{"formula": "LiScCu4", "sg": "F-43m", "xc": "BEEF-vdW", "density of states within about 0.2 eV of the Fermi level [states/eV per atom]": 0.681}